DFT results

When Ag2CuPuO6 in #12 is calculated with DFT (r2SCAN), the sizes of spin moments (with spin-orbit coupling, Pu) is 1.12 μB and the net spin moment (with spin-orbit coupling) is 0.97 μB per formula unit.